We ran r²SCAN on ZnIn3Ga3Ge2 (P-62m, No. 189) and found that its Ga 4s orbital occupancy per atom is 1.4, its centroid of the occupied Ga 4s PDOS (E_F = 0) is -5.33 eV, its Ga 4p orbital occupancy per atom is 2.0, its centroid of the occupied Ga 4p PDOS (E_F = 0) is -4.16 eV, its Ge 4s orbital occupancy per atom is 1.5 and its centroid of the occupied Ge 4s PDOS (E_F = 0) is -7.96 eV.
When La4Rh6O19 (I23, No. 197) is calculated with r²SCAN, the La 5d orbital occupancy per atom is 1.0, the centroid of the occupied La 5d PDOS (E_F = 0) is -3.46 eV, the La 4f orbital occupancy per atom is 0.2, the centroid of the occupied La 4f PDOS (E_F = 0) is -2.47 eV, the Rh 4d orbital occupancy per atom is 6.9 and the centroid of the occupied Rh 4d PDOS (E_F = 0) is -3.52 eV.
When Sr2Ag4InGa3 (P-4m2) is calculated with r²SCAN, the Ag 4d orbital occupancy per atom is 9.8, the centroid of the occupied Ag 4d PDOS (E_F = 0) is -5.21 eV, the In 5s orbital occupancy per atom is 1.3, the centroid of the occupied In 5s PDOS (E_F = 0) is -5.47 eV, the In 5p orbital occupancy per atom is 2.4 and the centroid of the occupied In 5p PDOS (E_F = 0) is -2.58 eV.
We ran r2SCAN+rVV10 on K5AtCl4 (R-3m) and found that its K 3p orbital occupancy per atom is 6.0, its centroid of the occupied K 3p PDOS (E_VBM = 0) is -13.13 eV, its At 6p orbital occupancy per atom is 5.7, its centroid of the occupied At 6p PDOS (E_VBM = 0) is -1.04 eV, its Cl 3p orbital occupancy per atom is 5.8 and its centroid of the occupied Cl 3p PDOS (E_VBM = 0) is -2.71 eV.
We ran r²SCAN on α-Na2S2 and found that its S 3p orbital occupancy per atom is 4.8 and its centroid of the occupied S 3p PDOS (E_VBM = 0) is -2.67 eV.
We ran r²SCAN on ScMgSn (P4/nmm, No. 129) and found that its Sc 3d orbital occupancy per atom is 1.9, its centroid of the occupied Sc 3d PDOS (E_F = 0) is -1.41 eV, its Sn 5s orbital occupancy per atom is 1.5, its centroid of the occupied Sn 5s PDOS (E_F = 0) is -7.82 eV, its Sn 5p orbital occupancy per atom is 3.8 and its centroid of the occupied Sn 5p PDOS (E_F = 0) is -2.56 eV.
When Y6Ag5Sn (Immm, No. 71) is calculated with r²SCAN, the Sn 5p orbital occupancy per atom is 3.3 and the centroid of the occupied Sn 5p PDOS (E_F = 0) is -2.39 eV.
We ran r²SCAN on SrPtGe2 (Cmcm) and found that its Pt 5d orbital occupancy per atom is 9.0, its centroid of the occupied Pt 5d PDOS (E_F = 0) is -3.91 eV, its Ge 4s orbital occupancy per atom is 1.5, its centroid of the occupied Ge 4s PDOS (E_F = 0) is -8.74 eV, its Ge 4p orbital occupancy per atom is 3.0 and its centroid of the occupied Ge 4p PDOS (E_F = 0) is -3.16 eV.
When AgBi2InS5 (Cmc21) is calculated with r²SCAN, the Ag 4d orbital occupancy per atom is 9.8, the centroid of the occupied Ag 4d PDOS (E_VBM = 0) is -3.20 eV, the Bi 6s orbital occupancy per atom is 1.9, the centroid of the occupied Bi 6s PDOS (E_VBM = 0) is -10.59 eV, the Bi 6p orbital occupancy per atom is 2.2 and the In 5s orbital occupancy per atom is 0.9.
When La2CuAgAs2O2 (P-4m2, No. 115) is calculated with r²SCAN, the O 2p orbital occupancy per atom is 4.7 and the centroid of the occupied O 2p PDOS (E_F = 0) is -3.57 eV.
We ran r2SCAN+U on Cs2Ni3PuF12 (C2/m, No. 12) and found that its Cs 5p orbital occupancy per atom is 6.0, its centroid of the occupied Cs 5p PDOS (E_VBM = 0) is -6.55 eV, its Ni 3d orbital occupancy per atom is 8.1, its centroid of the occupied Ni 3d PDOS (E_VBM = 0) is -1.98 eV, its Pu 6d orbital occupancy per atom is 1.1 and its centroid of the occupied Pu 6d PDOS (E_VBM = 0) is -5.08 eV.
When SmZn5 (P6/mmm, No. 191) is calculated with r²SCAN, the Sm 5d orbital occupancy per atom is 3.0, the centroid of the occupied Sm 5d PDOS (E_F = 0) is -2.17 eV, the Zn 3d orbital occupancy per atom is 10 and the centroid of the occupied Zn 3d PDOS (E_F = 0) is -7.69 eV.
We ran r²SCAN on TiRuIrGa (F-43m, No. 216) and found that its Ga 4s orbital occupancy per atom is 1.1, its centroid of the occupied Ga 4s PDOS (E_VBM = 0) is -8.35 eV, its Ga 4p orbital occupancy per atom is 2.4 and its centroid of the occupied Ga 4p PDOS (E_VBM = 0) is -4.72 eV.
When LaVON (P4/nmm, No. 129) is calculated with r²SCAN, the O 2p orbital occupancy per atom is 4.6, the centroid of the occupied O 2p PDOS (E_F = 0) is -5.08 eV, the N 2p orbital occupancy per atom is 4.1 and the centroid of the occupied N 2p PDOS (E_F = 0) is -5.33 eV.
We ran r2SCAN+U on AgNiScF6 (P-31c) and found that its F 2p orbital occupancy per atom is 5.7 and its centroid of the occupied F 2p PDOS (E_VBM = 0) is -4.31 eV.
When HfTi6Sn4 (R-3m, No. 166) is calculated with r²SCAN, the Sn 5p orbital occupancy per atom is 3.2 and the centroid of the occupied Sn 5p PDOS (E_F = 0) is -3.01 eV.